Calculated properties

At the r2SCAN and r2SCAN+rVV10 level, NbN2F5 [Imm2] shows an εs of 3.6.